As dangling bond (backed by one Al, one Ga and one In) near the interface of Al2O3 on As-terminated In0.5Ga0.5As(001), 1.0 Å into the In0.5Ga0.5As from interface 2, the lower As-terminated (001) face of In0.5Ga0.5As against Al2O3, total charge 0, reaction: As-H + NH3 → As-NH2 + H2 by HISS (remark: one path at one site in one model; an end point may not be fully relaxed; the path dips below its end; not checked against measurements) → final-state energy minus the summed energies of the separate neutral passivated site and gas-phase NH3 molecule 1.79 eV
an O vacancy near the interface of amorphous Al2O3 on SnO(001), 2.7 Å into the SnO from interface 1, total charge 0, reaction: the O vacancy + H2 → 2 H on its cations by RPBE (remark: one path at one site in one model; not checked against measurements) → forward energy barrier 1.03 eV, reverse reaction barrier 0.82 eV, energy of the final state relative to the initial state 0.21 eV
oxygen interstitial close to the amorphous ZrO2/amorphous Al2O3 interface, 1.2 Å inside amorphous Al2O3 from interface 2, 1×Al + 1×O + 1×Zr bonding in charge state 0, 2×Al + 1×Zr in charge state -2 by HSE06 (remark: one site in one model; a metastable level; this method missed its lab check) → (0/-1) charge transition level above the VBM of amorphous ZrO2 2.60 eV, trap depth below the conduction band of amorphous ZrO2, 0/-1 transition 2.46 eV, (0/-1) charge transition level above the VBM of amorphous Al2O3 2.25 eV, trap depth below the conduction band of amorphous Al2O3, 0/-1 transition 3.19 eV
low-cristobalite SiO2(101) (single-silanol coverage: 4.9 nm⁻²), band of the Si-O stretch of O bonded to Hf and Si (mixed with the Hf-O stretch of O bonded to Hf and Si; one mode per cell) at the reacting site after the step O-H* + HfI4 → O-HfI3* + HI, slab model with a cell area of 1.6 nm² by PBEsol (remark: not checked against measurements; the product may have lower forms) → surface-normal component of the infrared intensity per cell 430 km/mol
gaseous Cu(NH3), name: amminecopper by binary-encounter-Bethe (BEB) theory on G0W0 levels//ωB97X-D3(BJ) (remark: not checked against measurements) → total ionization cross section at an incident electron energy of 8 eV 0.868 Å², total ionization cross section at an incident electron energy of 10 eV 1.70 Å², total ionization cross section at an incident electron energy of 12 eV 2.49 Å², total ionization cross section at an incident electron energy of 15 eV 3.51 Å², total ionization cross section at an incident electron energy of 20 eV 4.90 Å², total ionization cross section at an incident electron energy of 30 eV 6.81 Å²
an antiparallel bilayer of CdCl2 on SnSe2 in AbC CbA stacking, sites lettered from the bottom, anions in capitals, strained to a common lattice by HSE06-D3(BJ) on r2SCAN+rVV10 geometries (remark: not checked against measurements; sensitive to the layer spacing, which this method didn't relax) → E_tot − E_tot(AbC AcB stacking) 86.52 meV per unit cell
ordered PbZr0.5Ti0.5O3 (R3m, no. 160), Fe incorporated on the Ti sublattice (FeTi) by HSE06 (remark: a further charge may be stable; this method missed its lab check) → most positive stable charge 1 e
AlIn3As4 (P-43m), Bi replacing Al, ordered alloy by DD-RSH-CAM → emission bandwidth at 300 K for hole capture by a center of charge 0 0.19 eV
gas-phase H2O activation by RuCl4 through oxidative addition to yield RuH(OH)Cl4 by transition-state theory with Eckart tunneling on ωB97M-V//ωB97X-D3(BJ) (remark: this method missed its lab check on rates; a ground state's spin is unsure; spin-contaminated; needs a change of spin, so may be far slower; may be far slower at low pressure; a path in another spin may be far faster) → log₁₀ k∞ at 100 °C (triplet PES, k∞ in cm³ molec⁻¹ s⁻¹) -51.6, log₁₀ k∞ at 200 °C (triplet PES, k∞ in cm³ molec⁻¹ s⁻¹) -43.2, log₁₀ k∞ at 300 °C (triplet PES, k∞ in cm³ molec⁻¹ s⁻¹) -37.7, log₁₀ k∞ at 400 °C (triplet PES, k∞ in cm³ molec⁻¹ s⁻¹) -33.8
2H-MoS2 (P6_3/mmc, no. 194), complex of Re incorporated on the Mo sublattice and N incorporated on the S sublattice (ReMo–NS), 2H polytype, at the measured lattice, charge 0, Cs symmetry, local vibrational mode: the 4th highest of 4, mostly of atoms other than the defect's N, in a phonon gap by r2SCAN → greater of the fractional contributions to the mode kinetic energy from the 2 Mo neighbours 2.03 Å away from the N of the defect 0.24, squared amplitude of the normalised mass-weighted eigenvector on a Mo atom 2.03 Å from the defect N, smaller of 2 such values 0.24, kinetic energy fraction of the mode localized on a Re neighbor at 2.01 Å from the defect N 0.06
Ti substituting for Ru at the Σ7 (321)[-111] symmetric tilt grain boundary in CsCl-type RuAl, solute on the roomiest Ru site, 1.00 nm² of boundary per solute atom by r2SCAN (remark: not checked against measurements) → segregation energy relative to a substitutional site in bulk RuAl (negative = favorable segregation) -0.26 eV
near-interface O interstitial in the o-Hf0.5Zr0.5O2(100)/a-Al2O3 stack, distance to interface 1 = 4.4 Å, in a-Al2O3, CN(Al) = 3 at q = 0, CN(Al) = 3 at q = -2 by HISS (remark: one site in one model; a metastable level in HSE06; the defect moves or rebonds away from this site; a charge may be bound only by the small cell; its depth differs with its charge; the same calculation in HSE06 missed its lab check) → ε(0/-1) − E_VBM (orthorhombic Hf0.5Zr0.5O2) 3.78 eV
hydrogen interstitial close to the amorphous La2O3/amorphous SiO2 interface, 5.5 Å deep in the a-La2O3 layer measured from interface 1, with bonds to 1 La and 1 O when charged +2, and to 4 La when charged -1 by HSE06 (remark: one site in one model; the H stays a proton, with its electrons on the stack's own atoms) → net spin magnetic moment in charge state 0 1 μ_B, H–O bond length, the shortest bond of the H atom, in charge state 0 0.987 angstrom, IAO-based partial atomic charge on H at total charge 0 0.28 e, peak single-atom spin from Hirshfeld population analysis, on La, in the 0 charge state 0.27 μ_B
single Co atom adsorbed at a close-packed step of Rh(100) by RPBE → total-energy difference, adatom at the base of the step minus adatom on the terrace -0.281 eV
AlN, complex of Ti incorporated on the Al sublattice and O incorporated on the N sublattice (TiAl–ON), global-minimum configuration found for each charge state by HSE06 (remark: not checked against measurements) → defect relaxation volume in charge state +1 at EF = E_VBM 3.5 Å3, defect relaxation volume in charge state +1 at EF = E_CBM 10.5 Å3, ∂E^f/∂ε_biax, (001) plane, tensile ε > 0, q = +1, EF = VBM -39 meV/%, strain derivative of the defect formation energy for uniaxial stress along [100] (tensile strain positive), charge state +1, EF at the VBM, minimum over defect orientations -18 meV/%, formation energy change per unit tensile strain under [100] uniaxial stress, highest value over orientations, q = +1, EF at the valence band maximum -6 meV/%
bare Mo(110), one impact of a neutral 50 eV Ar atom, incident at 75° from the normal, on a line that passes 1.79 Å from Mo at the top and 1.24 Å from Mo at the top, slab at 0 K by r2SCAN molecular dynamics (remark: the error in the total energy is over a tenth of the energy lost; one trajectory, not a mean) → kinetic energy of the scattered Ar 48.77 eV, ratio of outgoing to incoming kinetic energy for scattered argon 97.5 %
the reactant complex of the gas-phase silylation RuF5 + Si2Cl6 → Ru(SiCl3)F4 + SiCl3F, quartet by ωB97M-V//ωB97X-D3(BJ) (remark: not checked against measurements) → relative enthalpy at 298 K (vs. separated reactants) -77.6 kJ mol⁻¹
the reaction Si3H8* → SiH3SiH2SiH2* + H* on Si-terminated tetragonal WSi2(112) precovered with 14.5 F per nm², 1.24 nm² cell by harmonic transition-state theory on RPBE//rev-vdW-DF2 (remark: the surface itself rearranges; the layer rearranges into a lower form than its reference; the layer has a lower arrangement that the search missed; counts from the reactant's rearranged layer; the top may be too high, as its layer is in a higher form than the reactant's; may include a further rebuilding of the surface; the reactant is unbound in this method, so this means little) → log10 k_fwd (s⁻¹) at 200 °C -12.0, log10 k_fwd (s⁻¹) at 300 °C -7.8, log10 k_fwd (s⁻¹) at 400 °C -4.8
V_P-F complex near the interface of Al2O3 on In-terminated InP(001), 2.0 Å inside InP from interface 1, the cation-terminated top InP (001) surface capped by Al2O3 by r2SCAN (remark: one site in one model; includes a wider rearrangement of the stack; not checked against measurements) → binding energy of F relative to a free F atom (positive if bound), charge state -1 before and after binding 4.92 eV, F binding energy Eb (free-atom reference, EF at the InP VBM, positive = bound) 4.82 eV
Ta at the coincidence interface of Ir(111) with Ta-terminated WC-type TaN(0001), one solute atom per 1.02 nm², matched at 16:13 surface cells, rotated by 13.9°, TaN strained by 2.7% and 2.7% by PBEsol (remark: not checked against measurements; an idealized interface, with no sites tried inside the TaN) → solute segregation energy to the lowest-energy site from a substitutional site in bulk Ir (negative if bound) 0.09 eV
NiSi2 (Fm-3m, no. 225), Be at an interstitial site (Be_i) by r2SCAN (remark: not checked against measurements) → heat of solution of Be from bulk beryllium 2.89 eV
the aqueous cleavage of the Si-O bond of Si(OH)2F-OSi(OH)3 (a cluster model of SiO2) by HF, no further explicit waters, etchant at 1 mol/L, associative path by LC-ωPBE-D3(BJ)/SMD//B3LYP-D4 (remark: this method missed its lab check) → Gibbs free energy of the reactant complex relative to the separated reactants at 25 °C 4.4 kJ mol⁻¹, activation free energy ΔG‡ from the isolated reactants to TS1 at 25 °C (H transfer with formation of the Si-F bond) 93.3 kJ mol⁻¹, free energy of the adduct intermediate relative to the isolated reactants at 25 °C 3.8 kJ mol⁻¹, ΔG_TS2 (Si-O breaking + H transfer, T = 25 °C, relative to the free reactants) 94.8 kJ mol⁻¹, Gibbs free energy change from the separated reactants to the product complex at 25 °C -3.5 kJ mol⁻¹
the reaction Co(tmeda)Cl2* → Co(CH3N(CH2)CH2CH2N(CH3)CH3)Cl2* + H* on Co/Si-terminated CoSi(100) precovered with 14.1 Si per nm², 1.56 nm² cell, tmeda: tetramethylethylenediamine by rev-vdW-DF2 (remark: this method missed its lab check on clean surfaces' barriers; the surface itself rearranges; the clean surface was searched harder than the layer; it binds differently on the clean surface) → transition-state destabilization relative to the clean surface, both energies referenced to the gas (positive = less stable) 1.92 eV
ordered AlSb0.75As0.25 (P-43m, no. 215), C incorporated on the As sublattice (CAs), alloy with an ordered atomic arrangement by HSE06 (remark: not checked against measurements) → most positive stable charge 0.00 e, lower limit of the stable charge states -1 e
H-covered InN(0001) surface, reaction Al(CH3)3(g) + H* → Al(CH3)2* + CH4(g) (exchange with a surface group; the molecule's C atom bonds to the surface group's H atom, and the rest of the molecule stays on the surface) at a surface In atom, three out of four top-layer atoms carry H, 1.30 nm² simulation cell by r2SCAN+rVV10 (remark: a carrier lies partly on the slab's underside) → d(C–H) at the TS (bond formed) 1.46 angstrom, TS bond length of the Al–C bond that is cleaved 2.12 angstrom, TS bond length of the In–H bond that is cleaved 2.06 angstrom, lower bound on the TS imaginary frequency 1105 cm^-1
a-InGaZnO (In:Ga:Zn = 3:2:1), In atom (bonded to 5 O; to 6 O without the defect; 2.94 Å from the defect) at interstitial H (charge -1; as a hydroxyl; nearest metals Ga at 2.3 Å, In at 2.5 Å, Ga at 2.5 Å, In at 2.6 Å and In at 2.9 Å) by LAK on r2SCAN geometries (remark: such values missed their lab check, which had only other elements; a learned potential made the glass; metals trap two of the electrons, and in HSE06 such forms are almost never as stable as charge +1; includes a lasting rearrangement of the glass) → ¹¹⁵In quadrupolar coupling constant C_Q -207 MHz
gaseous BCl2(PH3), name: dichloro(phosphine)boron by G0W0@ωB97X-D3(BJ)//ωB97X-D3(BJ) (remark: not checked against measurements) → BE of occupied level 1 (levels counted from the highest, degeneracies grouped) 6.7 eV, BE of occupied level 2 (levels counted from the highest, degeneracies grouped) 11.3 eV, BE of occupied level 3 (levels counted from the highest, degeneracies grouped) 11.6 eV, BE of occupied level 4 (levels counted from the highest, degeneracies grouped) 12.3 eV, BE of occupied level 5 (levels counted from the highest, degeneracies grouped) 12.8 eV, BE of occupied level 6 (levels counted from the highest, degeneracies grouped) 13.8 eV
Zr(CH3O)(MeCp) adsorbed on Al-terminated D023-ZrAl3(110) by rev-vdW-DF2 → d_min(Zr–Al), adsorbate Zr to surface Al 2.87 angstrom, d_min(O–Al), adsorbate O to surface Al 1.88 angstrom, longest Zr-C bond length in the adsorbate 2.57 angstrom, r_max(C–C), adsorbate-internal bonds 1.50 angstrom, length of the Zr–O bond in the adsorbed state 2.15 angstrom, length of the C–O bond in the adsorbed state 1.43 angstrom
SiCl4* scission to SiCl3* + Cl* over Ni-terminated δ-phase Ni2Si (100) (lattice axes b < a < c) carrying 2.9 preadsorbed PF3 per nm², periodic surface cell of 1.05 square nanometres by rev-vdW-DF2 (remark: this method missed its lab check on clean surfaces' barriers; the layer rearranges into a higher form than its reference, and a lower one may exist; the saddle is mainly another motion than the bond's breaking; the clean surface's value is doubtful) → transition-state destabilization relative to the clean surface, both energies referenced to the gas (positive = less stable) 0.35 eV
monoclinic ZrO2 (P21/c), Hg on Zr's site, charge -1, spin 1/2, about C1 symmetry, nucleus: O with 2 Zr at 2.08 to 2.11 Å and 1 Hg at 2.20 Å, with the most spin by HSE06 (remark: this charge is never the stable one) → p-orbital spin population in the atom's PAW sphere 0.334 electrons
β-Ga2O3:Se (C2/m) with [Se] = 3.2×10²¹ cm⁻³ (5.56% of the O sites), periodic array of neutral dopants, site next to 3 Ga (1 tetrahedral), undoped r2SCAN lattice, no SOC by TASK on r2SCAN geometries (remark: not checked against measurements; the valence band edge is ill-defined) → calculated mean position of the lowest impurity band within the gap above E_VBM 0.21 eV, calculated bottom of the lowest impurity band in the gap, above the valence band edge -0.32 eV, calculated lowest gap impurity band, upper edge above the VBM 0.57 eV, occupancy of the lowest-energy impurity band lying in the gap 100 %, Se site-projected fraction of the lowest impurity band in the gap 28 %, share of the lowest impurity band in the gap residing on Se's neighboring atoms 11 %
MgF2 (P42/mnm), rutile-type structure, in tension along [110], other stresses relaxed by PBEsol (remark: the same calculation in r2SCAN missed its lab check; in r2SCAN an instability sets in before the peak) → theoretical tensile strength, taken at the first true-stress peak 13.6 GPa